Simulation summary

Pb₂ZnHgTe₄ (Cmmm, orthorhombic); r²SCAN (remark: doubtful: the gap is so narrow that the bands may be inverted); CBM effective mass: 0.18 m0
Sn₃Ge₂Si (P3m1, trigonal); rMS-RPBEl; DOS near EF (about ±0.4 eV): 0.133 states/eV per atom